- ZnTe (110) (F$\bar{4}$3m)/PbTi$_{3}$O$_{7}$ (100) (P2$_{1}$/m): r2SCAN+rVV10 work of separation per unit area 0.275 J/m², shortest interatomic distance across the interface 1.99 Å, interface dipole (ID) 0.791 eV
- Ag(001) on Li3PO4(010) (lithiophosphate structure): r2SCAN+rVV10 (remark: this method failed a lab check: a work of adhesion's change between two substrates) interface separation energy 0.530 J/m², metal–substrate work of adhesion W$_{a}$ (not exceeding 2σ_metal) 0.529 J/m², equilibrium contact angle 126 degrees
- Pt (110) (Fm$\bar{3}$m)/W (110) (Pm$\bar{3}$n), coincidence cell 3: r2SCAN+rVV10 work of separation per unit area 5.96 J/m², shortest interatomic distance across the interface 2.58 Å, work function difference (Pt minus W) 0.861 eV
- AuSn (10$\bar{1}$1) (P6$_{3}$/mmc)/PtSn (10$\bar{1}$1) (P6$_{3}$/mmc), coincidence cell 2: r2SCAN+rVV10 work of separation per unit area 2.63 J/m², shortest interatomic distance across the interface 2.72 Å, work function difference (AuSn minus PtSn) -0.459 eV